Calculated properties

ZnGaPS (R3m) / r2SCAN meta-GGA / formation energy per atom: -0.7 eV per atom